Crystal & Symmetry & Functional & D$_{calc}$ [g cm⁻³] & Decomposition energy (negative if stable) [meV/atom] & E$_{coh}$ [eV per atom] & Density of states at the Fermi level [per eV per atom] \\
\hline
RuTa$_{2}$S$_{4}$ & Pnnm, #58 & r2SCAN & 8.54 & 72 & 5.89 & 0.17 \\